{"formula": "Pb2NiF6", "sg": "P-3m1", "xc": "rSCAN", "remark": "doubtful: it includes the strain energy of another functional's geometry", "formation energy per atom [eV/atom]": -2.45}
{"formula": "PbGe5Se8", "sg": "C2/m", "xc": "rVV10", "formation energy per atom [eV/atom]": -0.21}
{"formula": "V₄Zn₄Co", "sg": "I4/mmm", "xc": "LDA", "remark": "doubtful: it includes the strain energy of another functional's geometry", "formation energy per atom [eV/atom]": -0.04}
{"formula": "LuZr4TiGe4", "sg": "P4/m", "xc": "AM05", "formation energy per atom [eV/atom]": -0.83}
{"formula": "Pt₄CoNi₅", "sg": "P4/mmm", "xc": "PBEsol", "formation energy per atom [eV/atom]": -0.05}
{"formula": "K₃InH₂F₄", "sg": "C2/m", "xc": "PET-MAD-S 1.6 (machine-learned potential)", "formation energy per atom [eV/atom]": -2.11}
{"formula": "Mo₄S₆TeSe", "sg": "Pm", "xc": "r2SCAN+D3(BJ)", "formation energy per atom [eV/atom]": -0.90}
{"formula": "HfSe₂", "sg": "P6₃/mmc", "xc": "WC", "remark": "doubtful: it includes the strain energy of another functional's geometry", "formation energy per atom [eV/atom]": -1.16}
{"formula": "Cu₂Ge", "sg": "Fm-3m", "xc": "TM", "remark": "doubtful: it includes the strain energy of another functional's geometry", "formation energy per atom [eV/atom]": 0.16}
{"formula": "Bi6Se4S2Te3", "sg": "Cm", "xc": "TM", "remark": "doubtful: it includes the strain energy of another functional's geometry", "formation energy per atom [eV/atom]": -0.33}
{"formula": "V₇Mo", "sg": "P4/mmm", "xc": "PET-OMAD-S (machine-learned potential)", "formation energy per atom [eV/atom]": -0.04}
{"formula": "AlGa₃PAs₂Sb", "sg": "P1", "xc": "PET-OMAD-S (machine-learned potential)", "formation energy per atom [eV/atom]": -0.29}
{"formula": "Pb₂TeS", "sg": "P4/mmm", "xc": "rSCAN", "formation energy per atom [eV/atom]": -0.50}
{"formula": "HfVNi4", "sg": "Pmmn", "xc": "HSE06", "remark": "doubtful: it includes the strain energy of another functional's geometry", "formation energy per atom [eV/atom]": -0.27}
{"formula": "Ag₇In", "sg": "Pmmm", "xc": "LAK", "formation energy per atom [eV/atom]": 0.00}
{"formula": "Hf₃Co₃Cu₄", "sg": "P3m1", "xc": "PET-OMat-S (machine-learned potential)", "formation energy per atom [eV/atom]": 0.29}
{"formula": "SnPtS₄", "sg": "P-3m1", "xc": "rev-vdW-DF2", "formation energy per atom [eV/atom]": -0.49}
{"formula": "Ru₃Al₂Si", "sg": "Cmmm", "xc": "PBEsol", "formation energy per atom [eV/atom]": -0.70}
{"formula": "C₆H₁₈N₈O₆Se₂", "sg": "P-1", "xc": "rVV10", "formation energy per atom [eV/atom]": -0.51}
{"formula": "SrBi₄O₆Br₂", "sg": "I4/mmm", "xc": "r2SCAN+D3(BJ)", "formation energy per atom [eV/atom]": -1.61}
{"formula": "MoCo₃B₂", "sg": "P6/mmm", "xc": "PBEsol", "formation energy per atom [eV/atom]": -0.26}
{"formula": "Ti₄Co₃IrAs₄", "sg": "P-43m", "xc": "r2SCAN", "formation energy per atom [eV/atom]": -0.89}
{"formula": "Zr₃VC₂P₂", "sg": "P-3m1", "xc": "HSE06", "formation energy per atom [eV/atom]": -1.09}
{"formula": "FeCo₂Zn", "sg": "Fm-3m", "xc": "r2SCAN", "formation energy per atom [eV/atom]": -0.06}
{"formula": "dolomite-type MgCdC2O6", "sg": "R-3", "xc": "LDA", "remark": "doubtful: it includes the strain energy of another functional's geometry", "formation energy per atom [eV/atom]": -1.98}
{"formula": "SmFeSi", "sg": "P4/nmm", "xc": "PBEsol", "formation energy per atom [eV/atom]": -0.56}
{"formula": "SrLaScO₄", "sg": "I4mm", "xc": "TPSS", "formation energy per atom [eV/atom]": -3.33}
{"formula": "In₃BiTe₄", "sg": "I4/mmm", "xc": "PBEsol", "formation energy per atom [eV/atom]": -0.24}
{"formula": "Mg5S2SeTe2", "sg": "Cm", "xc": "HSE06", "formation energy per atom [eV/atom]": -1.28}
{"formula": "AlSe", "sg": "Fm-3m", "xc": "LDA", "formation energy per atom [eV/atom]": -0.50}
{"formula": "Ba4SrCaN2Bi2", "sg": "Cmmm", "xc": "HSE06", "formation energy per atom [eV/atom]": -0.89}
{"formula": "Ta₃Co₂Mo₄", "sg": "P-3m1", "xc": "optPBE-vdW", "remark": "doubtful: it includes the strain energy of another functional's geometry", "formation energy per atom [eV/atom]": 0.14}